First-principles data

compound & system & functional & remark & log10 k_ads→TS (s⁻¹) at 25 °C, adsorbed state as reactant & log10 k_ads→TS (s⁻¹) at 250 °C, adsorbed state as reactant \\
\hline
amorphous SiO2 with 4.1 F per nm² & etch step (*O)SiF3 + Cl(g) → *O• + SiClF3(g) (Cl• breaking the last Si-O back bond, from the Si side; once the site has reacted with 2 HF), at a site where one Si atom starts bonded to F at 1.56, F at 1.57, F at 1.57, O at 1.60 Å, 1.45 nm² cell & transition-state theory on HSE06-D3(BJ)//r²SCAN+rVV10 with a ωB97M-V cluster correction & r2SCAN+rVV10 missed its lab check on barriers; one patch of a glass that a learned potential made; one site of one small amorphous model; semilocal DFT tends to lower or remove radicals' barriers; the products lie above the transition state; the surface is metastable, as it has a lower form & -14.9 & -3.3 \\